Calculated properties

[scalar-relativistic ωB97M-V] an isolated pair of neutral Ar and Nb atoms, lowest electronic state found, relative to the separate atoms (remark: not checked against measurements): interaction energy (0.6 Å apart) = 785.8 eV, interaction energy (0.7 Å apart) = 487.9 eV, interaction energy (0.8 Å apart) = 310.5 eV, interaction energy (0.9 Å apart) = 197.9 eV, interaction energy (1 Å apart) = 128.3 eV, interaction energy (1.1 Å apart) = 85.91 eV
[scalar-relativistic ωB97M-V] pair of neutral Fe and Sb atoms in vacuum, lowest state found, referenced to the free atoms (remark: not checked against measurements): interaction energy (2.2 Å apart) = -0.780 eV
[scalar-relativistic MP2] an isolated pair of neutral Y and Sb atoms, lowest electronic state found, relative to the separate atoms (remark: not checked against measurements): interaction energy (0.4 Å apart) = 5490.2 eV, interaction energy (0.45 Å apart) = 3906.9 eV, interaction energy (0.5 Å apart) = 2882.4 eV, interaction energy (0.6 Å apart) = 1673.1 eV, interaction energy (0.7 Å apart) = 998.6 eV, interaction energy (0.8 Å apart) = 599.0 eV
[scalar-relativistic CCSD(T)] pair of neutral H and Pt atoms in vacuum, lowest state found, referenced to the free atoms (remark: not checked against measurements; lacks spin-orbit coupling, which matters here): interaction energy (1 Å apart) = 3.984 eV, interaction energy (1.1 Å apart) = 0.334 eV, interaction energy (1.2 Å apart) = -1.778 eV, interaction energy (1.3 Å apart) = -2.928 eV
[scalar-relativistic LDA] pair of neutral Nb and Hg atoms in vacuum, lowest state found, referenced to the free atoms (remark: not checked against measurements): interaction energy (1.4 Å apart) = 47.53 eV, interaction energy (1.5 Å apart) = 31.48 eV, interaction energy (1.6 Å apart) = 20.76 eV, interaction energy (1.8 Å apart) = 8.655 eV, interaction energy (2 Å apart) = 3.087 eV, interaction energy (2.2 Å apart) = 0.584 eV
[scalar-relativistic ωB97M-V] pair of neutral P and Ti atoms in vacuum, lowest state found, referenced to the free atoms (remark: not checked against measurements): interaction energy (1.6 Å apart) = 2.352 eV, interaction energy (1.8 Å apart) = -1.123 eV, interaction energy (2 Å apart) = -2.135 eV
[scalar-relativistic MP2] pair of neutral Na and Zn atoms in vacuum, lowest state found, referenced to the free atoms (remark: not checked against measurements): interaction energy (2.8 Å apart) = 0.124 eV
[scalar-relativistic Hartree-Fock] pair of neutral Rh and Tl atoms in vacuum, lowest state found, referenced to the free atoms (remark: not checked against measurements): interaction energy (0.9 Å apart) = 473.3 eV, interaction energy (1 Å apart) = 301.3 eV
[scalar-relativistic ωB97M-V] pair of neutral H and N atoms in vacuum, lowest state found, referenced to the free atoms (remark: not checked against measurements): interaction energy (0.05 Å apart) = 1539.7 eV, interaction energy (0.07 Å apart) = 1000.0 eV, interaction energy (0.1 Å apart) = 616.2 eV, interaction energy (0.125 Å apart) = 447.7 eV, interaction energy (0.15 Å apart) = 340.3 eV, interaction energy (0.2 Å apart) = 212.6 eV
[scalar-relativistic Hartree-Fock] pair of neutral Ca and In atoms in vacuum, lowest state found, referenced to the free atoms (remark: not checked against measurements): interaction energy (1.2 Å apart) = 74.98 eV, interaction energy (1.3 Å apart) = 52.77 eV, interaction energy (1.4 Å apart) = 37.38 eV, interaction energy (1.5 Å apart) = 26.71 eV, interaction energy (1.6 Å apart) = 19.27 eV, interaction energy (1.8 Å apart) = 10.31 eV
[scalar-relativistic PBE0] an isolated pair of neutral Os and Pb atoms, lowest electronic state found, relative to the separate atoms (remark: not checked against measurements): interaction energy (1 Å apart) = 362.5 eV, interaction energy (1.1 Å apart) = 232.0 eV
[scalar-relativistic CCSD(T)] pair of neutral H and Br atoms in vacuum, lowest state found, referenced to the free atoms (remark: not checked against measurements): interaction energy (0.6 Å apart) = 47.65 eV, interaction energy (0.7 Å apart) = 26.21 eV, interaction energy (0.8 Å apart) = 13.27 eV, interaction energy (0.9 Å apart) = 5.499 eV, interaction energy (1 Å apart) = 0.908 eV, interaction energy (1.1 Å apart) = -1.725 eV